Calculated properties

Task: estimate the SevenNet-0+D3(BJ) (machine-learned potential) result for ordered HfS$_{1.2}$Se$_{0.8}$ (space group Cm) (-3% (001) biaxial strain, out-of-plane dimension fixed).
Answer: energy relative to the unstrained cell 20.30 meV/atom and mean in-plane stress, positive in tension -5.173 GPa

Task: estimate the MACE-MPA-0 (machine-learned potential) result for NbZrO4 (space group P4/mmm) (+3.6% uniaxial strain along [110]).
Answer: energy relative to the unstrained cell 19.30 meV/atom and uniaxial stress, positive in tension 15.37 GPa

Task: estimate the PBEsol result for ordered Mg$_{0.5}$Zn$_{0.5}$O (space group R-3m) (uniaxially strained by -1% along [1-100]).
Answer: energy relative to the unstrained cell 0.803 meV/atom and uniaxial stress, positive in tension -2.511 GPa

Task: estimate the PET-OMAD-S (machine-learned potential) result for TiGeSi2N4O2 (space group P1) (+1% uniaxial strain along [010]).
Answer: energy relative to the unstrained cell 0.565 meV/atom and uniaxial stress, positive in tension 1.376 GPa

Task: estimate the PBEsol result for tin zirconium oxide (SnZrO$_3$) (space group R3m) (+1% (0001) biaxial strain, out-of-plane dimension fixed).
Answer: energy relative to the unstrained cell 2.736 meV/atom and mean in-plane stress, positive in tension 3.360 GPa

Task: estimate the PET-OMat-S (machine-learned potential) result for MgGeN2 (space group R3m) (+0.75% biaxial strain in the (0001) plane).
Answer: energy relative to the unstrained cell 1.236 meV/atom and mean in-plane stress, positive in tension 2.178 GPa

Q: What does MACE-MPA-0+D3(BJ) (machine-learned potential) give for ferroelectric LiNbO3 (space group R3c) (-3% uniaxial strain along [1-100])?
A: The energy relative to the unstrained cell is 4.964 meV/atom and the uniaxial stress, positive in tension is -5.026 GPa.

Q: What does r2SCAN give for AuCuSn2 (space group P3m1) (+2% uniaxial strain along [0001], other dimensions held) (remark: doubtful)?
A: The energy relative to the unstrained cell is 4.117 meV/atom.

Task: estimate the GFN1-xTB (tight binding) result for ordered In$_{0.5}$Ga$_{0.5}$N (space group R3m) (-1.2% isotropic strain within the (0001) plane).
Answer: energy relative to the unstrained cell 2.088 meV/atom and mean in-plane stress, positive in tension -1.941 GPa

Q: What does PBEsol give for Pb4SSeTe2 (space group Pmm2) (-1.6% biaxial strain in the (010) plane)?
A: The energy relative to the unstrained cell is 7.536 meV/atom and the mean in-plane stress, positive in tension is -2.585 GPa.

Task: estimate the PET-OMAD-S (machine-learned potential) result for Al2 Ga1 N2 P1 (space group P2$_1$) (uniaxially strained by +3% along [100]).
Answer: energy relative to the unstrained cell 7.893 meV/atom and uniaxial stress, positive in tension 6.437 GPa

Q: What does PET-OMat-S (machine-learned potential) give for As1 Nb3 P2 (space group Imm2) (uniaxially strained by -2% along [100])?
A: The energy relative to the unstrained cell is 4.283 meV/atom and the uniaxial stress, positive in tension is -4.068 GPa.